Calculated properties

Compound, Space group, Method, Largest local magnetic moment (spin contribution) [μB]
Cs1 F5 Fe1 Ni1, Imma, PBE+U, 3.770